Task: estimate the r²SCAN-D4//PBE0-D3(BJ) result for the gas-phase reaction AlMe2(vinyl) → AlHMe2 + C2H2 (remark: not checked against measurements; the saddle lies below the separated products).
Answer: ΔH‡_298K for a single step 179.9 kJ/mol

Task: estimate the r²SCAN+rVV10//PBE0-D3(BJ) result for the gas-phase reaction Al(C2H5)2(acac) → Al(CH3C(O)CHC(CH2)O)(C2H5) + C2H6 (acac: acetylacetonate) (remark: the same calculation in ωB97M-V missed its lab check on main-group barriers).
Answer: activation enthalpy ΔH‡ at 298 K, one step 204.2 kJ/mol